Computed values

O vacancy with added 2 H near the interface of amorphous Al2O3 on ZnO(11-20), z = 0.5 Å into ZnO, with z = 0 at interface 1
functional: TASK
remark: one site in one model; the passivant doesn't stay bonded at the defect; a nearby site is lower; a lower state of another sort isn't counted; the same calculation in HSE06 missed its lab check
defect transition level (+4/+2) above E_V of ZnO: 0.08 eV